compound & case & theory & remark & result \\
\hline
the aqueous cleavage of the Si-C bond of Si(OH)F2-CH2SiH3 (a cluster model of SiC or SiCO) by water & 3 further explicit waters, in pure water, associative path & PBE0-D3(BJ)/SMD//B3LYP-D4 & this method missed its lab check & overall free-energy barrier ΔG‡ (25 °C, largest climb from the reactants or any earlier minimum) 158.8 kJ/mol; log10 of the Eyring rate constant per bond (s⁻¹) in pure water at 25 °C -15.0 \\
the aqueous cleavage of the Si-N bond of Si(NH2)3-NH2 (a cluster model of silicon nitride) by H3PO4 & 3 further explicit waters, etchant at 1 mol/L, a second alternative to the lowest path found, associative path & DLPNO-CCSD(T)/CBS//B3LYP-D4 plus ωB97M-V/SMD solvation & this method missed its lab check; ωB97M-V's Si-N barriers are far below those from measured etch rates & overall free-energy barrier ΔG‡ (25 °C, largest climb from the reactants or any earlier minimum) 47.8 kJ/mol \\
Si–C bond-breaking reaction between H2O and the organosilicate low-k model compound Si(OSiH$_{3}$)(OH)$_{2}$-CH$_{3}$ in the aqueous phase & 3 further explicit waters, in pure water, associative path & ωB97M-V/SMD//B3LYP-D4 & this method missed its lab check; a lower path may exist & overall free-energy barrier ΔG‡ (25 °C, largest climb from the reactants or any earlier minimum) 199.3 kJ/mol; log10 of the Eyring rate constant per bond (s⁻¹) in pure water at 25 °C -22.1 \\
acidic hydrolysis of SiH(SiH$_{3}$)$_{2}$–Br (a cluster model for Si after halogen-based etching) at its Si–Br bond by H$_{3}$O⁺ in water & 3 further explicit waters, etchant at 1 mol/L, associative path & LC-ωPBE-D3(BJ)/SMD//B3LYP-D4 & this method missed its lab check; probably too high, as the hydronium must stay beside the bond & overall free-energy barrier ΔG‡ (25 °C, largest climb from the reactants or any earlier minimum) 59.2 kJ/mol; common logarithm of the transition-state theory (TST) rate per bond per second in 1 molar etchant at 25 °C 2.4 \\
oxidation of Si(SiH$_{3}$)F$_{2}$-SiH$_{3}$ (a cluster analogue of silicon) at its Si-Si linkage by H$_{2}$O$_{2}$ plus HF in aqueous media & 3 further explicit waters, etchant at 1 mol/L, its parts already together, multistep oxidation & PBE0-D3(BJ)/SMD//B3LYP-D4 & this method missed its lab check & overall free-energy barrier ΔG‡ (25 °C, largest climb from the reactants or any earlier minimum) 55.4 kJ/mol; log10 of the pseudo-first-order Eyring rate constant per bond in s⁻¹ at 25 °C and 1 mol/L preassociated etchant 3.1 \\
SiGe etching in water (cluster Si(GeH$_{3}$)(OH)$_{2}$-GeH$_{3}$, Si-Ge bond broken by 2 HF) & 3 further explicit waters, etchant at 1 mol/L, its parts already together, associative path & LC-ωPBE-D3(BJ)/SMD//B3LYP-D4 & this method missed its lab check; ωB97M-V's barriers for Ge and SiGe are far above those from measured etch rates & overall free-energy barrier ΔG‡ (25 °C, largest climb from the reactants or any earlier minimum) 86.0 kJ/mol; log10 of the pseudo-first-order Eyring rate constant per bond in s⁻¹ at 25 °C and 1 mol/L preassociated etchant -2.3 \\
the aqueous cleavage of the Si-O bond of Si(CH3)3-OSiH3 (a cluster model of a low-k organosilicate) by acetic acid & 3 further explicit waters, etchant at 1 mol/L, an alternative to the lowest path found, direct path with no adduct & PBE0-D3(BJ)/SMD//B3LYP-D4 & this method missed its lab check & overall free-energy barrier ΔG‡ (25 °C, largest climb from the reactants or any earlier minimum) 118.7 kJ/mol \\
hydrolytic cleavage of the Si–Cl bond in SiCl$_{3}$-Cl in liquid water & 3 further explicit waters, in pure water, associative path & ωB97M-V/SMD//B3LYP-D4 & this method missed its lab check & overall free-energy barrier ΔG‡ (25 °C, largest climb from the reactants or any earlier minimum) 46.2 kJ/mol; log10 of the Eyring rate constant per bond (s⁻¹) in pure water at 25 °C 4.7 \\
the aqueous cleavage of the Ge-O bond of GeH3-OH by H2O2 (keeping its O-O bond) & 3 further explicit waters, etchant at 1 mol/L, associative path & DLPNO-CCSD(T)/CBS//B3LYP-D4 plus ωB97M-V/SMD solvation & this method missed its lab check & overall free-energy barrier ΔG‡ (25 °C, largest climb from the reactants or any earlier minimum) 110.8 kJ/mol; common logarithm of the transition-state theory (TST) rate per bond per second in 1 molar etchant at 25 °C -6.6 \\
the aqueous cleavage of the Si-N bond of Si(OH)3-NHBH2 (a cluster model of SiBN) by acid hydrolysis with H3O⁺ & 3 further explicit waters, etchant at 1 mol/L, associative path & ωB97M-V/SMD//B3LYP-D4 & this method missed its lab check; probably too high, as the hydronium must stay beside the bond; ωB97M-V's Si-N barriers are far below those from measured etch rates & overall free-energy barrier ΔG‡ (25 °C, largest climb from the reactants or any earlier minimum) 91.2 kJ/mol; common logarithm of the transition-state theory (TST) rate per bond per second in 1 molar etchant at 25 °C -3.2; log_10 of the per-bond second-order Eyring rate constant (M⁻¹ s⁻¹) at 25 °C in the dilute limit -3.2 \\
the aqueous cleavage of the Si-H bond of Si(SiH3)F2-H (a cluster model of silicon) by OH⁻ & 3 further explicit waters, etchant at 1 mol/L, an alternative to the lowest path found, associative path & DLPNO-CCSD(T)/CBS//B3LYP-D4 plus ωB97M-V/SMD solvation & this method missed its lab check; rough, as a constrained structure stands in for a saddle & overall free-energy barrier ΔG‡ (25 °C, largest climb from the reactants or any earlier minimum) 80.2 kJ/mol \\
aqueous-phase silicon–nitrogen bond hydrolysis assisted by H$_{3}$PO$_{4}$ in silicon nitride modeled as the Si(NH$_{2}$)(OH)$_{2}$-NH$_{2}$ cluster & 3 further explicit waters, etchant at 1 mol/L, associative path & PBE0-D3(BJ)/SMD//B3LYP-D4 & this method missed its lab check; ωB97M-V's Si-N barriers are far below those from measured etch rates & overall free-energy barrier ΔG‡ (25 °C, largest climb from the reactants or any earlier minimum) 28.6 kJ/mol; common logarithm of the transition-state theory (TST) rate per bond per second in 1 molar etchant at 25 °C 7.8 \\
HCl-mediated splitting of the Hf–O bond in the Hf(OH)$_{3}$-OSi(OH)$_{3}$ cluster model of hafnium silicate in aqueous media & 3 further explicit waters, etchant at 1 mol/L, its parts already together, a path on which the metal first binds the new group & r2SCAN-D4/SMD//B3LYP-D4 & this method missed its lab check; rough, as its top isn't a saddle; the metal has fewer neighbors than in many solids, so may react far more easily than its film; the metal may hold too few waters; ωB97M-V's barriers on metals are below measured ones; forms with a further bridge, which can be much lower, were left out & overall free-energy barrier ΔG‡ (25 °C, largest climb from the reactants or any earlier minimum) 67.1 kJ/mol; log10 of the pseudo-first-order Eyring rate constant per bond in s⁻¹ at 25 °C and 1 mol/L preassociated etchant 1.0 \\
oxidation of the Si–H bond in the silicon cluster model Si(SiH$_{3}$)$_{2}$(OH)–H by aqueous H$_{2}$O$_{2}$ & 3 further explicit waters, etchant at 1 mol/L, an alternative to the lowest path found, one-step oxidation & LC-ωPBE-D3(BJ)/SMD//B3LYP-D4 & this method missed its lab check & overall free-energy barrier ΔG‡ (25 °C, largest climb from the reactants or any earlier minimum) 189.6 kJ/mol \\
the aqueous cleavage of the Al-O bond of Al(OH)F(H2O)-OAl(OH)2(H2O) (a cluster model of Al2O3) by F⁻ & 3 further explicit waters, etchant at 1 mol/L, a path on which the metal first binds the new group & ωB97M-V/SMD//B3LYP-D4 & this method missed its lab check; the metal has fewer neighbors than in many solids, so may react far more easily than its film; the metal may hold too few waters; ωB97M-V's barriers on metals are below measured ones; forms with a further bridge, which can be much lower, were left out & overall free-energy barrier ΔG‡ (25 °C, largest climb from the reactants or any earlier minimum) 27.7 kJ/mol; common logarithm of the transition-state theory (TST) rate per bond per second in 1 molar etchant at 25 °C 7.9 \\
Ge(SiH$_{3}$)$_{3}$-SiH$_{3}$ + H$_{2}$O$_{2}$ reaction in water (Ge–Si bond oxidation, cluster model of SiGe) & 3 further explicit waters, etchant at 1 mol/L, an alternative to the lowest path found, multistep oxidation & ωB97M-V/C-PCM//B3LYP-D4 & this method missed its lab check; ωB97M-V's barriers for Ge and SiGe are far above those from measured etch rates & overall free-energy barrier ΔG‡ (25 °C, largest climb from the reactants or any earlier minimum) 137.3 kJ/mol \\
aqueous Si-N acid hydrolysis of Si(NHSiH$_{3}$)F$_{2}$-NHSiH$_{3}$ (SiN cluster model) with H$_{3}$O⁺ & 3 further explicit waters, etchant at 1 mol/L, an alternative to the lowest path found, associative path & LC-ωPBE-D3(BJ)/SMD//B3LYP-D4 & this method missed its lab check; ωB97M-V's Si-N barriers are far below those from measured etch rates & overall free-energy barrier ΔG‡ (25 °C, largest climb from the reactants or any earlier minimum) 62.2 kJ/mol \\
the aqueous cleavage of the Si-Br bond of Si(SiH3)3-Br (a cluster model of silicon after a halogen's etch) by water (helped by NH4⁺) & 3 further explicit waters, etchant at 1 mol/L, associative path & r2SCAN-D4/SMD//B3LYP-D4 & this method missed its lab check & overall free-energy barrier ΔG‡ (25 °C, largest climb from the reactants or any earlier minimum) 39.0 kJ/mol; common logarithm of the transition-state theory (TST) rate per bond per second in 1 molar etchant at 25 °C 6.0 \\
aqueous cleavage of the Si-O bond of Si(CH3)3-OSi(OH)3 (a cluster model of a silylated oxide or low-k film) by HO2⁻ (keeping its O-O bond) & 3 further explicit waters, etchant at 1 mol/L, associative path & r2SCAN-D4/SMD//B3LYP-D4 & this method missed its lab check & overall free-energy barrier ΔG‡ (25 °C, largest climb from the reactants or any earlier minimum) 82.0 kJ/mol; common logarithm of the transition-state theory (TST) rate per bond per second in 1 molar etchant at 25 °C -1.6 \\
the aqueous cleavage of the Ge-Ge bond of GeH(GeH3)F-GeH3 (a cluster model of germanium) by water & 3 further explicit waters, in pure water, associative path & PBE0-D3(BJ)/SMD//B3LYP-D4 & this method missed its lab check; ωB97M-V's barriers for Ge and SiGe are far above those from measured etch rates & overall free-energy barrier ΔG‡ (25 °C, largest climb from the reactants or any earlier minimum) 136.0 kJ/mol; log10 of the Eyring rate constant per bond (s⁻¹) in pure water at 25 °C -11.0 \\
Si–N bond cleavage in Si(OH)$_{3}$-NHCH$_{3}$ (a cluster model of SiCN) by F⁻ in aqueous solution & 3 further explicit waters, etchant at 1 mol/L, associative path & DLPNO-CCSD(T)/CBS//B3LYP-D4 plus ωB97M-V/SMD solvation & this method missed its lab check; ωB97M-V's Si-N barriers are far below those from measured etch rates & overall free-energy barrier ΔG‡ (25 °C, largest climb from the reactants or any earlier minimum) 43.5 kJ/mol; common logarithm of the transition-state theory (TST) rate per bond per second in 1 molar etchant at 25 °C 5.2 \\
the aqueous cleavage of the Hf-N bond of Hf(OH)3-NHHf(OH)3 (a cluster model of the oxidised surface of a nitride of Hf) by OH⁻ & 3 further explicit waters, etchant at 1 mol/L, hydrolysis & ωB97M-V/SMD//B3LYP-D4 & this method missed its lab check; the metal has fewer neighbors than in many solids, so may react far more easily than its film; the metal may hold too few waters; ωB97M-V's barriers on metals are below measured ones; forms with a further bridge, which can be much lower, were left out & overall free-energy barrier ΔG‡ (25 °C, largest climb from the reactants or any earlier minimum) 47.5 kJ/mol; common logarithm of the transition-state theory (TST) rate per bond per second in 1 molar etchant at 25 °C 4.5 \\
OH⁻-induced splitting of the Si–Si linkage in Si(SiH$_{3}$)(OH)$_{2}$-SiH$_{3}$ (a molecular model of silicon) in water with N(CH$_{3}$)$_{4}$⁺ present & 3 further explicit waters, etchant at 1 mol/L, its parts already together, associative path & ωB97M-V/C-PCM//B3LYP-D4 & this method missed its lab check & overall free-energy barrier ΔG‡ (25 °C, largest climb from the reactants or any earlier minimum) 52.0 kJ/mol; log10 of the pseudo-first-order Eyring rate constant per bond in s⁻¹ at 25 °C and 1 mol/L preassociated etchant 3.7 \\
the aqueous cleavage of the Si-O bond of Si(OSiH3)(OH)F-OSiH3 (a cluster model of SiO2) by HF & 3 further explicit waters, etchant at 1 mol/L, associative path & ωB97M-V/SMD//B3LYP-D4 & this method missed its lab check & overall free-energy barrier ΔG‡ (25 °C, largest climb from the reactants or any earlier minimum) 44.7 kJ/mol; common logarithm of the transition-state theory (TST) rate per bond per second in 1 molar etchant at 25 °C 5.0; log_10 of the per-bond second-order Eyring rate constant (M⁻¹ s⁻¹) at 25 °C in the dilute limit 5.0 \\